DFT results

compound; system; functional; remark; top-contact voltage for zero energy difference between opposite polarizations, to linear order [V]
BaTiO3(001) thin-film capacitor (polar tetragonal P4mm phase) with TiC(001) electrodes at zero bias (short circuit); 16 cation planes thick, ending in TiO2 below and BaO above, rock-salt TiC strained to fit the film, abrupt single-domain model; r²SCAN+rVV10; "not checked against measurements; the electrode is strained by up to 8.2%; carriers spilled into the film in r2SCAN+rVV10, so barriers and fields reflect a pinned band edge, not the interface"; -0.79